Calculated properties

With DFT (LDA), we obtain for a sheet of HfTe2 (P-3m1) (5 layers) a work function φ of 5.0 eV.

Calculations on a (11-20)-oriented slab of Li1 Pt1 (about 8 Å thick, with Au for the outermost Li) with DFT-PBE yield a computed energy gap of 0.0 eV.